First-principles data

With TPSS, we obtain for zinc indium selenide (space group Fd-3m) (remark: doubtful: it includes the strain energy of another functional's geometry) a total-energy difference E − E_Aem2 of 16.99 meV per atom.